Simulation summary

When a vacuum-separated HfO₂ (100) slab containing 6 cation planes and constructed from the antipolar orthorhombic structure (space group Pbca) (orientation given for a 10.0 × 5.2 × 5.0 Å bulk cell, 1 × 2 nitrogen atoms replacing 1 × 3 oxygen atoms per 26 Å² cell on each face) is calculated with r2SCAN+rVV10 (remark: not checked against measurements), the mean cation–anion bond length in cation layer 1 (numbered from the surface, average of the two faces) is 2.069 Å, the mean cation–anion bond length in cation layer 2 (numbered from the surface, average of the two faces) is 2.115 Å and the mean cation–anion bond length in cation layer 3 (numbered from the surface, average of the two faces) is 2.133 Å.